First-principles data

Task: estimate the r²SCAN on r²SCAN+rVV10 geometries result for an In atom (bonded to 3 C, and to O of the surface) of intact adsorbed InMe3 on TiN(111), with a full layer of O in the places of the next N, and H on one O in three (coverage 1.08 per nm²) (remark: an idealized termination; the hole is probably overscreened in this small cell).
Answer: final-state Bader charge of In, including the core-hole charge 1.64 e and Bader electrons gained by the adsorbate upon core-hole creation (overestimates the charge transfer) 0.35

Q: What does r2SCAN give for indium interstitial in amorphous Si2N2O (charge 0, mean over cells' lowest sites) (remark: a learned potential made the glass; charge or spin leaves the guest in some cells; the guest binds to a flaw of the glass in some cells)?
A: The Bader partial charge of indium is 0.71 e and the total magnetisation is 1 μB.

Q: What does r²SCAN+rVV10 give for one In atom on free-standing monolayer 1H-MoS2 with a 21.8° tilt boundary of pentagons and heptagons, with S-S bonds (where it lands)?
A: The Bader partial charge of indium is 0.73 e and the shortest In–S interatomic distance is 2.87 Å.

Q: What does r2SCAN give for a S atom occupying an O lattice site in cubic In2O3 (charge +2)?
A: The Bader effective charge of an individual In atom at a distance of 4.2 Å from the defect center is 1.91 e.

Q: What does r²SCAN (VASP) give for In on Ge's site at the coherent twin boundary on (111) in Ge (Fd-3m) (charge 0, with its carrier, as in a heavily doped crystal)?
A: The net atomic charge of In from Bader analysis, site nearest the fault plane is 0.4 e, the distance from In on the site closest to the fault plane to its nearest Ge neighbor is 2.568 Å, the off-center displacement of In at the site closest to the fault plane is 0.02 Å, the QTAIM charge of In at a site remote from the fault is 0.4 e, the shortest In–Ge bond length far from the fault is 2.561 Å and the off-center displacement of In far from the fault is 0.00 Å.

Q: What does r2SCAN give for an extra In atom in hydrogenated amorphous silicon nitride (SiN:H) with 20% H (charge 0, mean over cells' lowest sites) (remark: the glass is a bond-switching model; the guest binds to a flaw of the glass in some cells)?
A: The Bader partial charge of indium is 0.40 e and the total magnetisation is 1 μB.

Q: What does r²SCAN+rVV10 give for one indium adatom on unsupported graphene with a 555–777 reconstructed divacancy (where it lands)?
A: The Bader partial charge of indium is 0.65 e, the Hirshfeld atomic spin moment, In is 0.00 μB, the total magnetisation is 0 μB and the shortest In–C interatomic distance is 2.57 Å.

Q: What does r2SCAN give for a native P interstitial in InP (charge +1)?
A: The average net Bader charge of 2 indium atoms at a distance of 4.0 Å from the defect centre is 0.81 e, the average net Bader charge of 2 indium atoms at a distance of 4.2 Å from the defect centre is 0.84 e, the average net Bader charge of 2 indium atoms at a distance of 4.4 Å from the defect centre is 0.81 e, the Bader effective charge of an individual In atom at a distance of 4.5 Å from the defect center is 0.83 e, the average net Bader charge of 2 indium atoms at a distance of 4.6 Å from the defect centre is 0.82 e and the average net Bader charge of 2 phosphorus atoms at a distance of 4.6 Å from the defect centre is -0.81 e.